Simulation summary

formula; system; method; remark; IR intensity loss per cell (equivalent single line of the same peak height) [km/mol]
a-InGaZnO₄ with 6.9 surface OH sites per nm²; "loss peak (mostly the antisymmetric C-H stretch of CH3 bonded to N; the higher in wavenumber of 2 such) in the infrared difference spectrum (after less before, reacting groups only, field normal to the surface, 20 cm-1 line width) of the step O-H* + O-SiMe2(NMe2)* → (O)2SiMe2* + HNMe2 (earlier: SiMe2(NMe2)2 binds at O-H and loses NMe2 as HNMe2), A_cell = 1.2 nm²"; r2SCAN+rVV10; "not checked against measurements; one small patch, and a learned potential made the glass; the product may have lower forms"; 2.9
hydroxylated m-HfO₂(001) surface at a bridging OH coverage of 7.6 nm⁻²; "loss peak (mostly the O-H stretch of hydrogen-bonded OH bonded to two Hf; the highest in wavenumber of 3 such) in the infrared difference spectrum (after less before, reacting groups only, field normal to the surface, 20 cm-1 line width) of the step O-H* + (O)2HfCl2* → (O)3HfCl* + HCl (earlier: HfCl4 binds at O-H and loses Cl as HCl, then the grafted group loses Cl as HCl to another O-H; one surface proton had also moved), A_cell = 1.1 nm²"; r2SCAN+rVV10; "not checked against measurements; the product may have lower forms"; 2.7
hydroxylated m-ZrO₂(001) surface at a bridging OH coverage of 7.5 nm⁻²; loss peak (mostly the O-H stretch of OH bonded to two Zr) in the infrared difference spectrum (after less before, reacting groups only, field normal to the surface, 20 cm-1 line width) of the step O-H* + MoO2Cl2 → O-MoO2Cl* + HCl, A_cell = 1.1 nm²; r2SCAN+rVV10; "not checked against measurements; the product may have lower forms"; 27
OH-terminated α-Al₂O₃(0001) with 15.3 bridging OH nm⁻²; loss peak (mostly the antisymmetric deformation of CH3 bonded to Si) in the infrared difference spectrum (after less before, reacting groups only, field normal to the surface, 20 cm-1 line width) of the step O-SiMe3* + ZnEt2 → O-ZnEt* + SiMe3Et (earlier: SiMe3(NMe2) binds at O-H and loses NMe2 as HNMe2), A_cell = 1.4 nm²; r2SCAN+rVV10; "not checked against measurements; the product may have lower forms"; 8.3
Ru(0001) (clean); loss peak (mostly the antisymmetric C-H stretch of CH3 bonded to Si) in the infrared difference spectrum (after less before, reacting groups only, field normal to the surface, 20 cm-1 line width) of the step Cl* + SiMe3* → SiMe3Cl (earlier: SiMe3Cl dissociates at its bond to Cl), A_cell = 1.0 nm²; r2SCAN+rVV10; "not checked against measurements; the product may have lower forms"; 3.1
(101)-oriented alpha-cristobalite SiO₂ with 4.9 Q3 Si-OH surface sites per nm²; "loss peak (mostly the O-H stretch of hydrogen-bonded OH bonded to Si; the highest in wavenumber of 3 such) in the infrared difference spectrum (after less before, reacting groups only, field normal to the surface, 20 cm-1 line width) of the step Si-O-H* + HfCl4 → Si-O-HfCl3* + HCl (earlier: SiCl4 binds at O-H and loses Cl as HCl, then H2O replaces the grafted group's Cl with OH, releasing HCl (three times)), A_cell = 1.6 nm²"; r2SCAN+rVV10; "not checked against measurements; the product may have lower forms"; 130
β-Si3N4(0001) with 6.0 NH2 and 6.0 NH per nm²; loss peak (mostly the N-H stretch of weakly hydrogen-bonded NH bonded to two Si) in the infrared difference spectrum (after less before, reacting groups only, field normal to the surface, 20 cm-1 line width) of the step N-H* + HfI4 → N-HfI3* + HI, 1.5 nm² cell; r2SCAN+rVV10; "not checked against measurements; the product may have lower forms"; 30
Si₀.₅Ge₀.₅(100)-(2×1) with the single dangling bond of every dimer atom passivated by H; loss peak (mostly the Si-H stretch of SiH bonded to two Ge and Si) in the infrared difference spectrum (after less before, reacting groups only, field normal to the surface, 20 cm-1 line width) of the step Si-H* + MoO2Cl2 → Si-MoO2Cl* + HCl, A_cell = 1.2 nm²; r2SCAN+rVV10; "not checked against measurements; one random arrangement of the alloy; the product may have lower forms"; 19